Relaxed structures from a DFT study of interstitial O near the interface of amorphous HfO2 on amorphous Al2O3

They can include metastable forms and reference structures, such as a clean host or a free molecule. Learned potentials proposed many of the starting structures, and made any amorphous part.

A periodic cell (Al52Hf40O158), relaxed in r2SCAN:
250
Lattice="11 0 0 0 11 0 0 0 23.3476" pbc="T T T"
Al 3.289 7.17 0.055
O 0.759 4.511 0.15
Hf 0.025 6.536 0.301
Hf 1.198 9.504 0.339
O 2.421 0.164 0.521
Hf 4.719 2.299 0.463
O 9.681 3.045 0.502
O 3.752 5.47 0.543
O 6.995 7.247 0.612
Hf 8.182 1.788 0.798
Hf 4.475 10.011 0.998
Hf 7.988 8.924 1.115
O 1.715 7.602 1.183
O 9.94 8.146 1.178
O 4.391 7.864 1.345
O 8.588 10.93 1.43
O 7.486 4.995 1.536
O 0.985 1.936 1.657
O 6.272 9.854 1.818
O 5.076 3.77 1.948
Hf 5.369 5.876 1.851
O 4.409 1.128 1.997
O 10.179 5.599 2.01
Hf 0.03 3.735 2.149
O 0.807 9.852 2.317
O 7.036 1.757 2.554
O 3.365 9.948 2.667
Hf 2.356 0.771 2.753
O 1.633 4.41 2.992
Hf 2.811 8.018 3.115
Hf 10.554 8.403 3.161
O 8.376 9.047 3.189
Hf 8.395 5.273 3.306
O 3.828 6.309 3.292
O 6.599 6.486 3.427
Hf 7.301 10.908 3.42
O 9.513 3.468 3.513
Hf 5.313 2.69 3.675
O 1.063 7.218 3.756
O 3.475 1.905 4.099
O 9.37 6.966 4.167
O 7.051 3.951 4.304
O 8.951 0.552 4.424
O 1.243 0.89 4.389
Hf 2.574 5.11 4.53
O 4.493 4.313 4.63
O 6.269 9.707 4.713
Hf 7.41 7.903 4.756
Hf 8.372 2.497 5.02
O 3.164 8.524 4.983
O 10.714 9.183 5.001
O 6.464 1.495 5.053
Hf 10.748 0.157 5.447
O 1.854 3.516 5.522
O 7.717 6.005 5.728
Hf 5.707 5.505 5.813
O 5.65 7.508 5.835
O 4.151 0.268 6.043
Hf 10.685 7.183 6.029
Hf 4.605 9.295 6.032
Hf 2.639 1.666 6.076
O 10.247 2.08 6.134
O 10.17 5.138 6.084
O 1.513 6.079 6.087
O 8.466 8.644 6.228
O 1.396 0.068 6.759
O 8.113 3.229 6.84
O 4.322 2.836 6.914
O 3.957 5.627 6.978
Hf 0.708 4.172 7.061
Hf 5.572 1.29 7.262
O 0.964 8.232 7.315
O 9.861 10.683 7.367
O 7.664 0.898 7.524
Hf 8.502 5.143 7.464
Hf 7.888 9.898 7.576
O 6.396 5.035 7.662
O 5.853 10.113 7.663
O 1.632 2.454 7.804
Hf 2.572 6.961 7.839
O 9.641 6.962 7.773
O 3.709 8.695 7.872
Hf 9.393 1.842 8.048
Hf 0.623 10.003 8.291
O 10.089 3.831 8.372
O 1.512 5.316 8.487
O 3.878 0.813 8.619
Hf 4.759 4.266 8.633
O 5.892 2.502 8.9
O 10.945 0.9 9.314
O 8.336 9.245 9.34
Hf 4.303 9.951 9.416
O 8.442 5.505 9.515
Hf 2.216 1.715 9.605
O 4.028 6.029 9.616
O 3.173 3.567 9.738
O 2.054 10.44 9.655
Hf 9.454 7.356 9.793
O 10.881 8.847 9.849
O 1.896 7.32 9.92
O 8.829 2.262 9.957
O 5.772 8.528 10.163
O 5.922 0.013 10.355
Hf 2.166 5.348 10.439
O 0.779 3.786 10.535
Hf 9.604 4.076 10.505
Hf 5.592 1.96 10.833
O 5.606 4.042 10.843
O 10.551 6.074 10.97
O 3.447 9.034 11.034
Hf 7.292 9.64 11.077
Hf 10.174 0.874 11.231
O 3.72 1.47 11.197
Hf 1.412 8.948 11.244
Hf 4.619 7.355 11.335
O 8.434 7.854 11.418
O 1.29 1.439 11.553
O 8.253 0.361 11.718
O 10.173 2.672 12.135
O 8.294 4.419 12.08
Al 6.567 4.758 12.069
O 6.313 6.495 12.102
O 10.92 10.168 12.079
Al 0.875 3.153 12.184
O 3.087 6.176 12.235
Al 2.752 1.161 12.681
O 6.458 2.066 12.699
Al 10.682 6.269 12.726
O 0.912 7.57 12.864
O 0.634 4.784 13.034
Al 7.643 7.381 12.972
O 4.761 8.458 13.055
O 7.305 9.189 13.068
O 2.115 10.403 13.149
Al 8.086 1.28 13.338
O 2.258 2.909 13.313
O 4.251 0.603 13.589
O 9.083 6.332 13.583
Al 2.366 6.88 13.741
O 9.754 0.66 13.759
Al 0.317 10.646 13.837
O 6.552 4.583 13.874
Al 8.353 4.494 13.983
Al 3.582 9.888 14.147
Al 5.597 1.527 14.171
O 8.6 2.762 14.32
O 6.968 0.441 14.576
Al 1.514 4.053 14.597
Al 4.936 7.66 14.639
O 6.848 7.386 14.717
O 3.05 8.197 14.706
Al 6.903 9.641 14.721
O 0.884 1.196 14.798
Al 10.211 2.072 14.873
O 4.458 6.022 15.013
O 1.839 5.78 15.053
Al 5.448 4.636 15.221
O 10.842 9.646 15.232
O 10.83 3.769 15.293
O 5.242 2.787 15.424
O 5.202 9.413 15.392
O 3.15 10.887 15.686
O 8.434 5.15 15.777
Al 8.293 7.249 15.844
O 8.248 9.154 15.788
Al 2.196 1.353 15.968
O 2.389 3.211 15.963
O 10.068 7.024 16.149
O 9.767 1.213 16.369
Al 10.227 5.099 16.398
Al 9.377 10.418 16.376
Al 0.094 8.435 16.481
Al 2.091 6.157 16.769
Al 4.309 10.292 16.894
O 5.902 4.788 16.985
Al 5.552 2.517 17.189
O 1.646 7.845 17.183
O 5.319 0.765 17.45
Al 7.688 4.772 17.424
O 0.65 5.416 17.391
O 7.301 2.848 17.493
O 7.588 6.902 17.494
O 8.037 0.059 17.624
Al 8.644 1.72 17.578
O 2.464 1.524 17.7
O 10.376 9.646 17.654
Al 2.531 3.367 17.754
O 3.224 5.306 17.811
O 9.526 4.321 17.926
O 5.558 9.373 17.94
O 2.975 10.035 18.136
Al 6.354 7.908 18.301
O 4.332 3.208 18.39
Al 4.887 5.085 18.445
Al 6.519 10.8 18.39
Al 2.158 8.617 18.688
O 1.198 3.551 18.964
Al 0.166 5.064 19.103
O 5.442 6.678 19.14
Al 2.676 0.489 19.206
O 9.271 1.971 19.187
O 7.687 5.067 19.252
Al 10.707 10.325 19.253
O 7.573 8.535 19.447
Al 8.214 6.75 19.529
O 0.856 0.602 19.553
Al 8.86 3.728 19.607
O 9.913 6.751 19.595
O 0.74 8.965 19.698
O 3.121 7.902 19.94
O 6.678 0.442 20.048
O 1.234 6.234 19.959
Al 1.005 2.284 20.194
O 5.312 4.491 20.194
O 2.76 1.969 20.256
Al 3.964 3.221 20.356
O 9.417 10.627 20.394
Al 8.297 1.183 20.515
Al 0.157 7.535 20.534
O 3.792 10.63 20.483
O 10.287 4.192 20.56
O 7.826 2.937 20.816
Al 2.768 6.296 20.819
Al 5.755 6.067 21.006
Al 3.998 8.888 21.142
Al 5.264 0.319 21.242
O 3.001 4.514 21.157
O 7.362 6.909 21.201
Al 7.257 8.687 21.202
O 5.071 2.248 21.362
O 5.686 9.373 21.475
Al 6.408 3.427 21.628
O 4.364 6.955 21.724
O 0.508 2.405 21.909
O 0.079 8.113 22.213
Al 9.541 10.553 22.162
O 8.493 0.955 22.283
Al 10.399 3.861 22.371
O 6.37 5.02 22.385
O 1.948 6.364 22.428
O 8.362 9.258 22.45
O 9.443 5.534 22.716
O 3.122 8.965 22.764
Al 2.517 4.567 22.927
O 0.081 10.938 22.871
O 5.133 0.386 23.008
O 2.85 2.802 23.25
Al 1.372 1.557 23.277
O 6.642 2.664 23.265
Al 7.742 5.768 23.261

A periodic cell (Al104Hf80O317), relaxed in HSE06:
501
Lattice="11 11 0 -11 11 0 0 0 23.3476" pbc="T T T"
Al 3.3 7.186 0.025
Al 3.305 18.182 0.028
O 0.753 4.534 0.151
Hf 0.034 6.571 0.244
O 0.768 15.525 0.159
Hf 0.043 17.553 0.26
Hf 1.187 20.539 0.321
Hf 1.195 9.529 0.352
Hf -6.29 13.306 0.43
Hf 4.709 13.292 0.44
O -1.333 3.066 0.504
O 3.748 5.484 0.539
O -8.607 11.209 0.498
O 2.419 11.189 0.532
O -1.311 14.063 0.525
O 3.761 16.476 0.539
O -3.896 7.25 0.62
O 7.028 7.271 0.625
Hf -2.818 12.828 0.798
Hf 8.173 12.816 0.774
Hf -6.49 10.011 0.975
Hf 4.501 10.007 0.989
Hf -2.954 8.936 1.09
Hf 8.026 8.937 1.064
O -1.021 19.178 1.148
O 1.726 7.632 1.165
O -0.971 8.223 1.16
O 1.725 18.638 1.161
O -6.589 7.839 1.343
O 4.401 7.852 1.341
O 8.576 10.957 1.431
O -2.415 10.969 1.48
O -3.506 16.028 1.514
O -3.545 4.981 1.597
O 1 1.973 1.671
O 1.013 12.952 1.691
Hf 5.387 5.841 1.815
O -4.697 9.83 1.808
O 6.298 9.834 1.814
Hf -5.654 5.826 1.867
O -5.913 14.762 1.944
O -0.833 5.639 2.009
O -6.607 12.146 1.986
O 4.405 12.136 2
O 5.061 14.75 1.951
O -0.799 16.625 2.005
Hf 0.071 3.793 2.157
Hf 0.087 14.774 2.162
O 0.841 9.898 2.34
O 0.799 20.905 2.303
O -7.637 9.94 2.607
O 3.395 9.935 2.648
O -3.944 12.756 2.601
O 7.062 12.752 2.583
Hf -8.656 11.753 2.743
Hf 2.355 11.737 2.767
O 1.623 4.427 3.078
Hf 2.895 7.985 3.072
O 1.64 15.424 3.078
Hf 2.877 18.995 3.065
Hf -0.375 19.387 3.129
Hf -0.35 8.372 3.15
O -2.567 9.033 3.169
O 8.425 9.038 3.152
Hf -2.572 5.268 3.332
O 3.905 6.273 3.315
Hf -2.568 16.266 3.258
O 3.886 17.276 3.322
Hf -3.605 10.898 3.374
Hf 7.386 10.89 3.37
O -1.453 3.495 3.539
O -4.407 6.462 3.506
O -1.455 14.487 3.518
O -4.391 17.453 3.476
O 1.161 7.222 3.704
Hf -5.694 13.642 3.655
Hf 5.31 13.633 3.661
O 1.142 18.246 3.698
O -7.509 12.834 4.125
O 3.5 12.83 4.139
O -1.579 6.969 4.184
O -1.595 17.96 4.16
O -3.905 3.955 4.332
O -3.898 14.973 4.312
O -9.729 11.86 4.438
O -2.026 11.576 4.48
O 8.979 11.568 4.462
O 1.275 11.863 4.457
Hf 2.63 5.148 4.618
O -6.475 15.226 4.618
O 4.533 15.231 4.61
Hf 2.632 16.136 4.627
Hf -3.529 7.931 4.744
Hf 7.466 7.919 4.728
O -4.631 9.749 4.731
O 6.367 9.746 4.728
O -7.755 8.544 4.93
O 3.235 8.527 4.947
O -0.242 9.17 4.987
Hf -2.603 13.525 5.045
O -0.255 20.171 4.972
O 6.471 12.546 5.132
O -4.535 12.569 5.143
Hf 8.403 13.507 5.05
Hf -0.228 11.118 5.491
Hf 10.775 11.114 5.48
O 1.915 3.514 5.585
Hf -5.269 5.554 5.647
O 1.916 14.504 5.587
Hf -5.272 16.547 5.65
O -3.24 6.033 5.744
O 5.758 7.575 5.847
O -3.256 17.054 5.772
O -5.226 7.582 5.877
Hf -6.346 9.281 6.021
Hf 4.652 9.274 6.02
O 1.339 17.049 6.039
O -0.92 5.096 6.144
O 1.348 6.056 6.054
Hf -0.456 7.184 6.085
O -6.813 11.264 6.083
O 4.186 11.257 6.087
Hf -8.361 12.63 6.093
Hf 2.638 12.621 6.104
O -0.932 16.088 6.131
Hf -0.464 18.177 6.06
O -0.714 2.074 6.178
O -2.424 8.605 6.235
O 8.576 8.603 6.215
O -0.709 13.086 6.186
O 3.824 5.86 6.476
O 3.823 16.863 6.467
O -9.581 11.023 6.821
O 1.414 11.019 6.833
O -2.878 3.176 6.906
O -2.884 14.178 6.906
Hf 0.658 4.136 7.033
O -6.652 13.808 7.007
O 4.358 13.805 6.994
Hf 0.641 15.124 7.02
Hf -5.346 12.239 7.191
Hf 5.66 12.23 7.187
O 0.927 8.206 7.323
O 0.922 19.206 7.301
O -1.098 10.629 7.41
O 9.911 10.623 7.406
O -4.709 5.003 7.522
Hf -2.557 5.111 7.486
O -3.27 11.822 7.512
O 7.739 11.821 7.499
O -4.718 15.996 7.527
Hf -2.565 16.116 7.482
Hf -3.072 9.836 7.591
Hf 7.936 9.832 7.573
Hf 2.564 6.951 7.661
O -5.113 10.114 7.684
O 5.894 10.111 7.677
Hf 2.552 17.954 7.652
O 1.609 2.423 7.837
O -7.295 8.689 7.831
O 3.712 8.688 7.839
O 1.608 13.419 7.838
O -1.393 17.927 7.845
O -1.401 6.93 7.859
Hf -1.564 1.798 8.081
Hf -1.574 12.802 8.085
O -0.919 3.804 8.421
O 1.518 5.339 8.419
Hf 0.644 9.938 8.367
O -0.923 14.804 8.424
O 1.517 16.326 8.398
Hf 0.655 20.936 8.355
Hf -6.113 15.029 8.632
Hf 4.889 15.025 8.614
O -7.122 11.78 8.672
O 3.881 11.788 8.673
O -5 13.351 8.933
O 6.008 13.353 8.921
O 4.13 5.892 9.326
O 4.135 16.884 9.309
O 0.008 0.806 9.368
O -2.607 9.237 9.38
O 8.391 9.225 9.36
Hf -6.712 9.918 9.417
Hf 4.286 9.924 9.419
O -0.007 11.809 9.375
O -2.606 5.477 9.537
O -2.608 16.484 9.531
Hf -8.774 12.649 9.615
Hf 2.215 12.649 9.616
O 3.188 3.508 9.689
O -8.868 10.33 9.74
O 2.125 10.341 9.737
O 3.2 14.5 9.681
Hf -1.568 7.328 9.869
O 0.001 8.676 9.92
Hf -1.559 18.326 9.852
O 2.241 18.298 9.915
O 0.004 19.679 9.91
O -2.107 2.176 9.995
O 2.251 7.303 9.955
O -5.206 8.449 10.017
O 5.785 8.455 10.024
O -2.124 13.181 9.997
Hf 2.209 5.229 10.31
Hf 2.209 16.223 10.284
O -5.148 10.934 10.429
O 5.863 10.941 10.415
Hf -1.405 4.054 10.527
Hf -1.412 15.057 10.524
O 0.789 3.807 10.573
O 0.8 14.796 10.566
O -5.383 14.975 10.792
O 5.62 14.972 10.786
Hf -6.457 7.129 10.869
Hf 4.527 7.148 10.886
Hf -5.403 12.885 10.881
Hf 5.583 12.886 10.862
O -0.484 6.052 11.024
O -0.478 17.043 11.014
Hf -3.753 9.596 11.074
Hf 7.254 9.597 11.057
O -7.363 8.943 11.229
O 3.632 8.973 11.231
Hf -0.794 0.846 11.294
Hf -0.811 11.849 11.301
O -7.285 12.493 11.252
O 3.704 12.483 11.251
Hf 1.527 19.88 11.342
Hf 1.52 8.888 11.356
O -2.628 7.862 11.498
O -2.617 18.864 11.477
O 1.29 1.453 11.586
O 1.278 12.444 11.588
O -2.759 11.271 11.765
O 8.264 11.258 11.756
O -2.757 4.414 12.045
Al -4.483 4.739 12.045
O 3.227 5.944 12.044
O -4.856 6.479 12.02
O 6.142 6.49 12.02
O -2.763 15.431 12.045
O 3.212 16.949 12.008
O -0.827 2.698 12.121
O -0.022 10.113 12.108
O -0.831 13.709 12.108
Al -4.493 15.746 12.056
O 0 21.113 12.102
Al 0.875 3.177 12.234
Al 0.873 14.174 12.23
Al -8.257 12.214 12.739
Al 2.729 12.195 12.73
O 6.47 13.036 12.681
O -4.536 13.074 12.702
Al -0.254 6.27 12.78
O 1.118 7.451 12.834
Al -0.248 17.261 12.77
O 1.117 18.438 12.823
Al -3.494 18.313 12.947
Al -3.517 7.31 12.974
O -4.168 9.075 13.002
O 6.853 9.086 12.989
O 0.635 4.772 13.108
O 0.647 15.765 13.114
O 2.115 10.447 13.229
O -8.868 10.463 13.23
Al -2.89 12.324 13.322
Al 8.121 12.298 13.316
O 2.24 2.916 13.366
O 2.233 13.888 13.369
O -1.942 6.311 13.562
O -6.748 11.645 13.65
O 4.248 11.62 13.636
O -1.924 17.329 13.552
Al 2.729 17.604 13.626
Al 2.754 6.622 13.656
O -1.18 11.737 13.665
O 9.825 11.717 13.672
O -4.44 4.551 13.835
Al -10.656 10.667 13.871
Al 0.313 10.656 13.88
O -4.439 15.599 13.851
Al -2.646 4.513 13.961
O -7.476 8.191 14.011
O 3.607 8.193 13.96
Al -2.644 15.527 13.964
Al 3.583 10.006 14.241
Al -5.377 12.549 14.205
Al 5.634 12.508 14.169
O -2.385 2.777 14.29
Al -7.426 10.025 14.279
O -2.373 13.798 14.277
O 7.023 11.435 14.524
O -3.985 11.464 14.522
O 4.364 16.851 14.484
O 4.361 5.899 14.596
Al 1.5 4.105 14.679
O -4.275 7.276 14.73
O 6.812 7.3 14.696
Al -4.195 9.704 14.66
Al 6.852 9.661 14.667
Al 1.524 15.075 14.679
O 0.866 1.208 14.873
Al -0.782 2.101 14.89
O 0.848 12.176 14.902
Al -0.792 13.104 14.908
Al -6.126 7.519 15.024
Al 4.975 7.55 15.021
O 1.905 5.863 15.072
Al 5.371 15.584 15.11
O 1.948 16.826 15.075
O -0.254 9.639 15.216
Al -5.609 15.61 15.153
O -0.191 20.642 15.215
O -0.195 3.8 15.332
O -5.843 9.502 15.296
O 5.186 9.482 15.305
O -5.775 13.809 15.386
O 5.223 13.752 15.379
O -0.151 14.776 15.355
O -2.826 9.162 15.633
O 8.21 9.135 15.68
O -2.62 5.158 15.787
O 3.07 10.806 15.764
O -7.929 10.852 15.783
O -2.547 16.161 15.761
Al -2.726 18.209 15.833
Al -2.855 7.285 15.889
O 2.386 3.225 15.989
Al 2.177 12.339 16.038
Al -8.822 12.378 16.041
O 2.414 14.184 15.983
O -0.955 18.046 16.137
O -1.1 7.053 16.211
Al -1.747 10.431 16.345
O -1.393 12.213 16.313
O 9.674 12.189 16.314
Al -0.802 5.157 16.425
Al 9.308 10.396 16.361
Al -0.734 16.153 16.425
Al -0.086 8.464 16.521
Al 0.061 19.446 16.489
O -6.7 7.319 16.688
Al 2.178 6.326 16.814
O 5.034 7.23 16.795
O 3.674 7.743 16.804
Al 2.275 17.255 16.81
O -5.153 15.786 16.915
O 5.828 15.804 16.874
Al 4.222 10.171 16.992
Al -6.666 10.387 17.017
Al 5.489 13.438 17.148
O 1.411 7.928 17.213
Al -5.478 13.506 17.184
O 1.63 18.927 17.15
Al -3.38 4.625 17.331
O 0.668 5.482 17.35
O 5.283 11.713 17.398
O -5.732 11.819 17.36
O 7.243 13.806 17.39
O -3.723 13.898 17.417
Al -3.346 15.783 17.382
O 0.729 16.505 17.358
O -3.692 7.154 17.481
O -3.43 17.877 17.485
O -0.746 9.718 17.645
O -3.049 10.999 17.584
O 7.986 11.03 17.603
Al -2.513 12.664 17.562
Al 8.587 12.69 17.558
O -0.671 20.672 17.635
O 2.475 12.55 17.743
Al 2.52 3.436 17.779
Al -5.417 7.649 17.825
O -8.573 12.582 17.755
Al 2.517 14.39 17.779
O -1.462 4.317 17.912
O 3.171 5.265 17.866
O 3.191 16.161 17.885
O -5.504 9.373 18.015
O -1.421 15.42 17.953
O 5.476 9.412 18.058
Al 6.136 7.817 18.177
O -8.06 10.105 18.199
O 2.874 10.089 18.214
Al 4.872 5.093 18.431
Al 6.479 10.784 18.405
O -6.661 14.235 18.421
O 4.395 14.151 18.416
Al 4.89 15.976 18.45
Al 2.082 8.637 18.68
Al -4.15 10.266 18.697
Al 2.128 19.673 18.678
O 1.155 14.56 18.939
O 1.161 3.578 18.967
Al 0.131 5.067 19.042
Al 0.152 16.083 19.044
O -3.396 5.119 19.061
O -1.847 13.001 19.135
O -1.826 2.027 19.152
O -5.701 6.58 19.17
Al -0.33 10.392 19.232
Al -8.342 11.536 19.25
O -3.353 16.048 19.203
Al -0.321 21.362 19.234
O 5.423 6.618 19.259
Al -3.011 6.965 19.253
Al 2.629 11.525 19.261
O 7.44 8.493 19.39
Al -2.871 17.769 19.434
O -1.283 6.856 19.483
O -3.375 8.86 19.481
Al -2.196 3.826 19.585
O -10.179 11.637 19.575
O 0.812 11.668 19.559
Al -2.15 14.759 19.589
O -1.164 17.773 19.593
O 0.65 9.006 19.682
O 0.683 19.983 19.667
O -7.929 7.949 19.949
O 1.099 6.272 19.967
O 3.036 7.929 19.954
O 6.639 11.492 20.04
O 1.189 17.251 19.959
O -4.3 11.425 20.099
Al 0.984 2.323 20.198
Al 0.96 13.348 20.21
O 9.37 10.682 20.348
O -8.268 13.01 20.293
O 2.719 13.014 20.286
O -5.657 15.448 20.261
O 5.342 15.437 20.258
Al -0.024 7.568 20.447
O -1.574 10.745 20.4
Al -7.038 14.241 20.362
Al 3.956 14.218 20.397
O -0.759 4.232 20.547
O -7.232 10.667 20.533
O 3.757 10.665 20.529
Al -2.731 12.245 20.543
Al 8.249 12.249 20.497
Al 0.098 18.547 20.495
O -0.701 15.156 20.555
Al 2.671 6.333 20.788
O 7.802 14.011 20.815
Al 2.74 17.324 20.796
O -3.151 13.996 20.872
Al -5.273 6.092 20.975
Al 5.713 6.074 21.026
O -3.743 6.992 20.979
O 2.978 4.564 21.122
Al 7.215 8.669 21.144
Al -7.024 8.923 21.142
Al 3.966 8.901 21.133
O 2.998 15.545 21.144
Al -3.763 8.73 21.195
Al -5.731 11.331 21.245
O -3.65 17.893 21.221
Al 5.257 11.313 21.255
O -5.949 13.254 21.399
O 5.044 13.255 21.432
O -5.342 9.391 21.524
O 5.662 9.389 21.469
Al -4.617 14.472 21.617
Al 6.377 14.488 21.626
O -6.669 6.973 21.716
O 4.321 6.993 21.73
O 0.485 2.439 21.915
O 0.502 13.417 21.943
Al -1.459 10.595 22.142
Al 9.504 10.582 22.104
O 0.024 8.08 22.16
O 0.082 19.101 22.183
O -2.507 11.988 22.318
O 8.463 11.989 22.264
Al -0.626 3.886 22.362
O -4.59 5.096 22.385
O 1.932 6.378 22.434
O -2.636 9.298 22.44
O 8.333 9.279 22.394
Al -0.615 14.867 22.378
O -4.683 16.05 22.443
O 1.949 17.368 22.431
O -1.568 5.537 22.731
O -1.548 16.538 22.712
O -7.869 8.988 22.783
O 3.123 8.994 22.781
O 0.034 21.922 22.841
Al 2.512 4.603 22.9
O 0.069 10.938 22.884
Al 2.518 15.588 22.91
O -5.848 11.405 23.021
O 5.176 11.389 23.027
O 2.843 2.846 23.233
Al -3.259 16.813 23.204
Al 1.383 1.627 23.281
Al -3.232 5.723 23.342
Al 1.38 12.592 23.301
O -4.365 13.691 23.276
O 6.632 13.726 23.279
O 2.847 13.828 23.25
